| Crystal | System | Theory | Remark | Al 2p3/2 BE shift from the substrate signal [eV] | Al 2p3/2 initial-state shift vs. the substrate line [eV] | Final-state component of the Al 2p3/2 CLS (referenced to the substrate line) [eV] |
|---|---|---|---|---|---|---|
| hydroxyl-covered (0001) face of alpha-Al$_2$O$_3$ bearing 15.3 bridged OH groups per square nanometre | Al atom (bonded to 3 O and Al of the surface) of the adsorbed product of the step O-H* + (O)2AlCl* → (O)3Al* + HCl (earlier: AlCl3 monomer binds at O-H and loses Cl as HCl, then the grafted group loses Cl as HCl to another O-H), surface concentration Γ = 0.73 nm⁻² | r2SCAN ΔSCF on r2SCAN+rVV10 geometries | its lab check passed, but had no case like this; the product may have lower forms | -0.09 | -0.35 | 0.26 |